Computed values

We ran DFT-PBEsol on the (001) surface of IrCoSi2 in P21 (13.7 Å film) and found that its surface energy is 1.82 J/m².